Simulation summary

MACE-MPA-0 (machine-learned potential) gives Sc5GaN6 [P2/m] a lowest Γ-point phonon frequency excluding acoustic modes (imaginary reported as negative) of 77.61 1/cm.

PET-OMAD-S+D3(BJ) (machine-learned potential) predicts that LiLa2NbO6 [P21/c, #14] (under +1.5% shear between [001] and [010]) has a lowest Γ-point phonon frequency excluding acoustic modes (imaginary reported as negative) of 77.84 1/cm.

DFT-PBEsol gives Nb2Pt [I4/mcm, #140] ((001) plane strained biaxially by -1.6%) a lowest Γ-point phonon frequency excluding acoustic modes (imaginary reported as negative) of 91.47 1/cm.

DFT-r2SCAN gives Ca2SnSe2S [Imm2] a lowest Γ-point phonon frequency excluding acoustic modes (imaginary reported as negative) of 10.20 1/cm, an average ε_∞ of 8.926 and a mean long-wavelength refractive index of 2.988.

r2SCAN+rVV10 predicts that GeSe [R-3m] (+2.4% shear strain between [1-100] and [11-20]) has a lowest Γ-point phonon frequency excluding acoustic modes (imaginary reported as negative) of 67.55 1/cm.

DFT-PBEsol predicts that rhombohedral BaBiO3 [R-3] (+1.6% uniaxial strain along [0001], other dimensions held) has a lowest Γ-point phonon frequency excluding acoustic modes (imaginary reported as negative) of -46.67 1/cm.

DFT-r2SCAN gives ordered AlP0.5As0.5 [R-3m, #166] a lowest Γ-point phonon frequency excluding acoustic modes (imaginary reported as negative) of 54.59 1/cm and a κ_ph(300 K) perpendicular to the c axis of 52.54 W/(m·K).

rVV10 gives TiAs2O6H2 [P-3, #147] (at the lattice parameters of TiAs2O6F2) a lowest Γ-point phonon frequency excluding acoustic modes (imaginary reported as negative) of 92.55 1/cm.